Simulation summary

[PBEsol] orthorhombic Al₂GaPAs₂(010) surface in Imm2, 17.8 Å film: E_vac − E_VBM = 5.3 eV
[r²SCAN] trigonal InGa₃Al₂N₆ (indium gallium aluminum nitride) in P31m, (101̄0) facet, 4.8 Å film: E_vac − E_VBM = 5.8 eV